Simulation summary

Q: What does PBEsol on r2SCAN geometries give for an interstitial Na in organosilicate glass (SiCOH) with CH<sub>2</sub> making up a quarter of the inter-silicon bridges (charge state 0, averaged over cells) (remark: not checked against measurements; the glass is a bond-switching model; charge or spin leaves the guest in some cells)?
A: The barrier to diffuse 10 Å from its lowest-energy site is 0.57 eV.

Task: estimate the r²SCAN result for an added Cu atom in a-Hf<sub>2</sub>Si<sub>2</sub>O<sub>5</sub>N<sub>2</sub> (charge state +1, averaged over cells) (remark: not checked against measurements; a learned potential made the glass).
Answer: barrier to diffuse 10 Å from its lowest-energy site 1.61 eV

Q: What does PBEsol on r2SCAN geometries give for an Na-atom interstitial in amorphous SiCN:H film material with hydrogen concentration of 39 at.% (charge state 0, averaged over cells) (remark: not checked against measurements; the glass is a bond-switching model; charge or spin leaves the guest in some cells)?
A: The barrier to diffuse 10 Å from its lowest-energy site is 0.80 eV.

Q: What does PBEsol on r2SCAN geometries give for low-density amorphous SiO<sub>2</sub> with a single Na interstitial (charge state +1, averaged over cells) (remark: not checked against measurements; the glass is a bond-switching model)?
A: The barrier to diffuse 10 Å from its lowest-energy site is 0.41 eV.